Na₃TaSeS₃ (space group R3c, no. 161) was studied in r2SCAN+rVV10, where its lowest optical vibration at Γ equals 61 cm⁻¹, its highest vibration at Γ, with the longitudinal shift equals 446 cm⁻¹ and its mean frequency of the polar vibrations equals 116 cm⁻¹.